Calculations on Ti3AlO [Pm-3m, no. 221] with r2SCAN meta-GGA yield a density of 4.47 g/cm³, an energy above competing phases of 85 meV/atom, a cohesive energy of 5.40 eV/atom and a states at Fermi level of 0.99 per eV per atom.

Calculations on Cs2MgSnTe4 [I-42m, no. 121] with r2SCAN meta-GGA yield a density of 4.74 g/cm³, an energy above competing phases of -9 meV/atom and a cohesive energy of 2.87 eV/atom.

With r2SCAN meta-GGA, we obtain for DyAlCO [P63mc, no. 186] a density of 6.76 g/cm³ and an energy above competing phases of 27 meV/atom.

With r2SCAN+rVV10, we obtain for double perovskite Cs2NaScCl6 a density of 3.23 g/cm³, an energy above competing phases of -27 meV/atom and a cohesive energy of 3.94 eV/atom.

Calculations on PtAg4 [R-3m, no. 166] with r2SCAN meta-GGA yield a density of 12.49 g/cm³, an energy above competing phases of 7 meV/atom, a cohesive energy of 3.46 eV/atom and a states at Fermi level of 0.31 per eV per atom.

With r2SCAN meta-GGA, we obtain for ordered Cd0.5Zn0.5Se0.5S0.5 [R3m, no. 160] a density of 4.99 g/cm³, an energy above competing phases of 39 meV/atom and a cohesive energy of 2.84 eV/atom.

Calculations on hexagonal perovskite NaBa3Ru2O9 with r2SCAN meta-GGA yield a density of 6.01 g/cm³, an energy above competing phases of -11 meV/atom, a cohesive energy of 5.14 eV/atom and a states at Fermi level of 0.31 per eV per atom.

Calculations on W2Si [I4/mcm, no. 140] with r2SCAN meta-GGA yield a density of 15.20 g/cm³, an energy above competing phases of 21 meV/atom, a cohesive energy of 7.00 eV/atom and a states at Fermi level of 0.54 per eV per atom.

With r2SCAN+rVV10, we obtain for epsilon-InSe [P-6m2, no. 187] a density of 5.47 g/cm³, an energy above competing phases of -42 meV/atom and a cohesive energy of 3.33 eV/atom. When InSe (phase not stated) is measured, the density is 5.55 g/cm³.

Calculations on SrSc2O2 [I4/mmm, no. 139] with DFT (PBEsol) yield a density of 3.04 g/cm³, an energy above competing phases of 159 meV/atom and a states at Fermi level of 0.57 per eV per atom.

Calculations on Sc3GeSe2 [Immm, no. 71] with r2SCAN meta-GGA yield a density of 4.90 g/cm³, an energy above competing phases of -20 meV/atom, a cohesive energy of 5.10 eV/atom and a states at Fermi level of 0.31 per eV per atom.

With r2SCAN meta-GGA, we obtain for C4N6 [Cmce, no. 64] a density of 1.49 g/cm³, an energy above competing phases of 716 meV/atom and a cohesive energy of 5.21 eV/atom.

With r2SCAN meta-GGA, we obtain for Cu4TiTe4 [I-42m, no. 121] a density of 6.31 g/cm³, an energy above competing phases of 0 meV/atom and a cohesive energy of 3.61 eV/atom.

Calculations on Ca3Ga2N4 [C2/c] with r2SCAN meta-GGA yield a density of 4.27 g/cm³, an energy above competing phases of -37 meV/atom and a cohesive energy of 4.38 eV/atom. In experiments on it, the density is 4.211 g/cm³ (α, monoclinic, X-ray density).

With r2SCAN meta-GGA, we obtain for CaFe2O4-type NaRh2O4 a density of 6.63 g/cm³, an energy above competing phases of -26 meV/atom, a cohesive energy of 4.54 eV/atom and a states at Fermi level of 0.18 per eV per atom.

With r2SCAN+D4, we obtain for Bi2O2BrCl [P4mm] a density of 7.85 g/cm³ and an energy above competing phases of 2 meV/atom.